Q: What does RPBE+D3 give for orthorhombic SnGeN2 (space group Ima2) (+1% biaxial strain in the (001) plane)?
A: The hole conductivity effective mass (directional harmonic mean) is 0.651 mₑ.

Q: What does GGA-PBE give for antiferrodistortive strontium titanium oxide (remark: doubtful)?
A: The hole conductivity effective mass (directional harmonic mean) is 1.443 mₑ.